Simulation summary

| Crystal | Symmetry | Functional | Remark | Result | experiment |
|---|---|---|---|---|---|
| MgCuAlTe<sub>3</sub> | Cm, monoclinic | PBEsol | doubtful | direction-averaged optical dielectric constant 8.449; directionally averaged long-wavelength refractive index 2.907 | - |
| Sr2LuAsO6 | C2/m | HLE16 | - | direction-averaged optical dielectric constant 3.608; directionally averaged long-wavelength refractive index 1.900 | - |
| 3C-SiC | F-43m | r2SCAN | - | direction-averaged optical dielectric constant 6.521; directionally averaged long-wavelength refractive index 2.554; birefringence Δn (n<sub>e</sub> − n<sub>o</sub>) 0.000 | electronic permittivity 6.52 (3C, index squared extrapolated to zero photon energy, refractive index extrapolation), refractive index 2.7 (3C, 300 K); SiC (phase not stated): size of the birefringence 0.043 (single crystal, at 589 nm) |
| BaSrCa4P2Bi2 | I4mm | PBEsol | doubtful | direction-averaged optical dielectric constant 9.558; directionally averaged long-wavelength refractive index 3.092 | - |
| BeO | Fm-3m | PBEsol | - | direction-averaged optical dielectric constant 3.695; directionally averaged long-wavelength refractive index 1.922; birefringence Δn (n<sub>e</sub> − n<sub>o</sub>) 0.000 | BeO (bromellite (wurtzite type), P63mc): refractive index 1.719 (at 589 nm); BeO (bromellite, P63mc): size of the birefringence 0.015 (at 589 nm); BeO (wurtzite, P63mc): electronic permittivity 3 |
| B1 lithium chloride | - | LDA | - | direction-averaged optical dielectric constant 3.188; directionally averaged long-wavelength refractive index 1.785; birefringence Δn (n<sub>e</sub> − n<sub>o</sub>) 0.000 | electronic permittivity 2.7 (rocksalt, long-wavelength electronic), refractive index 1.662 (at 589 nm, 298 K) |
| Na2BeGeAs2 | P3m1 | AK13 | - | direction-averaged optical dielectric constant 7.104; strong optical absorption onset E<sub>onset</sub> at 10 μm⁻¹ 2.649 eV; reflectance at 589 nm 25.35 %; n at 589 nm 3.028; k (589 nm) 0.000; n at 193 nm 1.746 | - |
| TlZn2I5 | C2 | PBEsol | - | direction-averaged optical dielectric constant 4.739; directionally averaged long-wavelength refractive index 2.177 | - |